Calculated properties

formula & functional & remark & log10 of an upper limit on the rate constant (cm³ molecule⁻¹ s⁻¹) at 100 °C in the high-pressure limit & log10 of an upper limit on the rate constant (cm³ molecule⁻¹ s⁻¹) at 200 °C in the high-pressure limit & log10 of an upper limit on the rate constant (cm³ molecule⁻¹ s⁻¹) at 300 °C in the high-pressure limit & log10 of an upper limit on the rate constant (cm³ molecule⁻¹ s⁻¹) at 400 °C in the high-pressure limit \\
\hline
metathesis reaction InHCl$_{2}$ + AlH$_{3}$ → InH$_{2}$Cl + AlH$_{2}$Cl in the gas phase & collision theory for hard spheres 5 Å across & not checked against measurements; no saddle was found, and the real rate may be far lower; the pair may be trapped as a complex & -9.4 & -9.3 & -9.3 & -9.2 \\